C3H10NBr [P21/m] by r2SCAN+rVV10 → magnitude of the Br quadrupole coupling constant 43.4 MHz, Br NQR frequency ν$_{NQR}$ (highest line) 21.8 MHz
LaMgGe$_{2}$ [I4$_{1}$/amd] by r2SCAN → magnitude of the Mg quadrupole coupling constant 1.14 MHz, Mg NQR frequency ν$_{NQR}$ (highest line) 0.314 MHz
YFeCoB$_{2}$ [I-4m2] by r2SCAN → magnitude of the Co quadrupole coupling constant 39.8 MHz, Co NQR frequency ν$_{NQR}$ (highest line) 8.52 MHz, principal EFG component V$_{zz}$ at the B site 1.28 ×10²¹ V/m², asymmetry parameter of the electric field gradient at B 0.21, magnitude of the B quadrupole coupling constant 1.25 MHz, B NQR frequency ν$_{NQR}$ (highest line) 0.631 MHz
K$_{2}$TcI$_{2}$Br$_{4}$ [C2/m] by r2SCAN+rVV10 → magnitude of the Tc quadrupole coupling constant 4.33 MHz, Tc NQR frequency ν$_{NQR}$ (highest line) 0.721 MHz, principal EFG component V$_{zz}$ at the I site 47.3 ×10²¹ V/m², asymmetry parameter of the electric field gradient at I 0.01, magnitude of the I quadrupole coupling constant 787 MHz, I NQR frequency ν$_{NQR}$ (highest line) 236 MHz
PdCuSn [I4mm] by r2SCAN → magnitude of the Cu quadrupole coupling constant 4.65 MHz, Cu NQR frequency ν$_{NQR}$ (highest line) 2.33 MHz, principal EFG component V$_{zz}$ at the Sn site -13.4 ×10²¹ V/m², asymmetry parameter of the electric field gradient at Sn 0.00
La$_{2}$Sc$_{2}$CBi$_{2}$ [I4/mmm] by r2SCAN+rVV10 → magnitude of the Bi quadrupole coupling constant 84.0 MHz, Bi NQR frequency ν$_{NQR}$ (highest line) 14.0 MHz
Mn$_{2}$TiTe$_{4}$ [C2/m] by r2SCAN → magnitude of the Ti quadrupole coupling constant 13.6 MHz, Ti NQR frequency ν$_{NQR}$ (highest line) 2.89 MHz
C$_{2}$H$_{7}$BF$_{4}$N$_{4}$O [P2$_{1}$/c] by r2SCAN+rVV10 → magnitude of the O quadrupole coupling constant 7.81 MHz, O NQR frequency ν$_{NQR}$ (highest line) 2.14 MHz
BaCuTeF [P4/nmm] by r2SCAN → magnitude of the Cu quadrupole coupling constant 0.417 MHz, Cu NQR frequency ν$_{NQR}$ (highest line) 0.209 MHz, principal EFG component V$_{zz}$ at the Te site -2.49 ×10²¹ V/m², asymmetry parameter of the electric field gradient at Te 0.00, principal EFG component V$_{zz}$ at the F site 0.20 ×10²¹ V/m², asymmetry parameter of the electric field gradient at F 0.00
ordered Na$_{0.5}$Li$_{0.5}$YbF$_{4}$ [Cmcm] by r2SCAN → magnitude of the Li quadrupole coupling constant 0.204 MHz, Li NQR frequency ν$_{NQR}$ (highest line) 0.103 MHz
RbZnSbTe$_{3}$ [Cmcm] by r2SCAN+rVV10 → magnitude of the Zn quadrupole coupling constant 7.05 MHz, Zn NQR frequency ν$_{NQR}$ (highest line) 2.05 MHz, principal EFG component V$_{zz}$ at the Sb site 3.18 ×10²¹ V/m², asymmetry parameter of the electric field gradient at Sb 0.07, magnitude of the Sb quadrupole coupling constant 41.7 MHz, Sb NQR frequency ν$_{NQR}$ (highest line) 12.5 MHz
SrCoOSe [P6$_{3}$mc] by r2SCAN → magnitude of the Co quadrupole coupling constant 32.4 MHz, Co NQR frequency ν$_{NQR}$ (highest line) 6.89 MHz, principal EFG component V$_{zz}$ at the O site 3.68 ×10²¹ V/m², asymmetry parameter of the electric field gradient at O 0.06, magnitude of the O quadrupole coupling constant 2.28 MHz, O NQR frequency ν$_{NQR}$ (highest line) 0.682 MHz
Ti$_{3}$CoN [Cmcm] by r2SCAN → magnitude of the N quadrupole coupling constant 0.188 MHz, N NQR frequency ν$_{NQR}$ (highest line) 0.169 MHz
CsK2TaTe4 [I-42m] by r2SCAN+rVV10 → magnitude of the K quadrupole coupling constant 3.27 MHz, K NQR frequency ν$_{NQR}$ (highest line) 1.66 MHz, principal EFG component V$_{zz}$ at the Ta site 0.078 ×10²¹ V/m², asymmetry parameter of the electric field gradient at Ta 0.00, magnitude of the Ta quadrupole coupling constant 5.98 MHz, Ta NQR frequency ν$_{NQR}$ (highest line) 1.28 MHz
Na$_{2}$LiTlCl$_{4}$ [Cmcm] by r2SCAN+rVV10 → magnitude of the Li quadrupole coupling constant 0.017 MHz, Li NQR frequency ν$_{NQR}$ (highest line) 0.008 MHz, principal EFG component V$_{zz}$ at the Tl site 2.26 ×10²¹ V/m², asymmetry parameter of the electric field gradient at Tl 0.16
CaMgPd4Sn2 [R-3m] by r2SCAN → magnitude of the Mg quadrupole coupling constant 2.84 MHz, Mg NQR frequency ν$_{NQR}$ (highest line) 0.853 MHz, principal EFG component V$_{zz}$ at the Sn site 7.34 ×10²¹ V/m², asymmetry parameter of the electric field gradient at Sn 0.00
Cs3VO3S [P21/m] by r2SCAN+rVV10 → magnitude of the S quadrupole coupling constant 6.23 MHz, S NQR frequency ν$_{NQR}$ (highest line) 3.12 MHz
CsRb$_{2}$YCl$_{6}$ [P2$_{1}$/c] by r2SCAN+rVV10 → magnitude of the Rb quadrupole coupling constant 9.97 MHz, Rb NQR frequency ν$_{NQR}$ (highest line) 5.19 MHz, principal EFG component V$_{zz}$ at the Y site 1.53 ×10²¹ V/m², asymmetry parameter of the electric field gradient at Y 0.52
LaAuAl [Pnma] by r2SCAN → magnitude of the Al quadrupole coupling constant 2.79 MHz, Al NQR frequency ν$_{NQR}$ (highest line) 0.792 MHz
KCu2VS4 [Ama2] by r2SCAN → magnitude of the V quadrupole coupling constant 0.690 MHz, V NQR frequency ν$_{NQR}$ (highest line) 0.144 MHz
YSn$_{2}$Bi [P4/mmm] by r2SCAN+rVV10 → magnitude of the Bi quadrupole coupling constant 821 MHz, Bi NQR frequency ν$_{NQR}$ (highest line) 137 MHz
Ca$_{2}$Mn(BO$_{3}$)$_{2}$ [P-1] by r2SCAN+U → magnitude of the Mn quadrupole coupling constant 24.4 MHz, Mn NQR frequency ν$_{NQR}$ (highest line) 7.07 MHz, principal EFG component V$_{zz}$ at the B site 2.69 ×10²¹ V/m², asymmetry parameter of the electric field gradient at B 0.11, magnitude of the B quadrupole coupling constant 2.64 MHz, B NQR frequency ν$_{NQR}$ (highest line) 1.32 MHz
LaMgZn$_{2}$Ge$_{2}$ [P-3m1] by r2SCAN → magnitude of the Mg quadrupole coupling constant 1.68 MHz, Mg NQR frequency ν$_{NQR}$ (highest line) 0.504 MHz, principal EFG component V$_{zz}$ at the Zn site 3.29 ×10²¹ V/m², asymmetry parameter of the electric field gradient at Zn 0.00, magnitude of the Zn quadrupole coupling constant 9.70 MHz, Zn NQR frequency ν$_{NQR}$ (highest line) 2.91 MHz
BaSr$_{2}$(BO$_{3}$)$_{2}$ [C2/m] by r2SCAN → magnitude of the Sr quadrupole coupling constant 46.4 MHz, Sr NQR frequency ν$_{NQR}$ (highest line) 7.73 MHz, principal EFG component V$_{zz}$ at the B site 2.66 ×10²¹ V/m², asymmetry parameter of the electric field gradient at B 0.15, magnitude of the B quadrupole coupling constant 2.61 MHz, B NQR frequency ν$_{NQR}$ (highest line) 1.31 MHz
Sr3Mn4Ge4 [I-43m] by r2SCAN → magnitude of the Mn quadrupole coupling constant 20.6 MHz, Mn NQR frequency ν$_{NQR}$ (highest line) 5.52 MHz, principal EFG component V$_{zz}$ at the Ge site -4.86 ×10²¹ V/m², asymmetry parameter of the electric field gradient at Ge 0.83, magnitude of the Ge quadrupole coupling constant 23.0 MHz, Ge NQR frequency ν$_{NQR}$ (highest line) 3.62 MHz
Gd(SO$_{4}$)Cl [P2$_{1}$/c] by r2SCAN → magnitude of the S quadrupole coupling constant 3.10 MHz, S NQR frequency ν$_{NQR}$ (highest line) 1.61 MHz, principal EFG component V$_{zz}$ at the Cl site -8.45 ×10²¹ V/m², asymmetry parameter of the electric field gradient at Cl 0.54, magnitude of the Cl quadrupole coupling constant 16.7 MHz, Cl NQR frequency ν$_{NQR}$ (highest line) 8.74 MHz
TaNbGa2 [Pmc21] by r2SCAN → magnitude of the Nb quadrupole coupling constant 21.9 MHz, Nb NQR frequency ν$_{NQR}$ (highest line) 3.46 MHz
CaLaRhCu [Amm2] by r2SCAN → magnitude of the Cu quadrupole coupling constant 22.0 MHz, Cu NQR frequency ν$_{NQR}$ (highest line) 12.5 MHz
ZrSe$_{2}$IBr [P-1] by r2SCAN+rVV10 → magnitude of the I quadrupole coupling constant 473 MHz, I NQR frequency ν$_{NQR}$ (highest line) 133 MHz, principal EFG component V$_{zz}$ at the Br site 15.5 ×10²¹ V/m², asymmetry parameter of the electric field gradient at Br 0.92, magnitude of the Br quadrupole coupling constant 115 MHz, Br NQR frequency ν$_{NQR}$ (highest line) 65.3 MHz
MgAg$_{3}$Al [P2$_{1}$/c] by r2SCAN → magnitude of the Al quadrupole coupling constant 2.01 MHz, Al NQR frequency ν$_{NQR}$ (highest line) 0.539 MHz
BaCa$_{2}$Te$_{3}$ [P-3m1] by r2SCAN+rVV10 → magnitude of the Ca quadrupole coupling constant 0.255 MHz, Ca NQR frequency ν$_{NQR}$ (highest line) 0.055 MHz
Mg$_{2}$Au$_{3}$Ga$_{2}$ [C2/m] by r2SCAN → magnitude of the Ga quadrupole coupling constant 36.9 MHz, Ga NQR frequency ν$_{NQR}$ (highest line) 21.3 MHz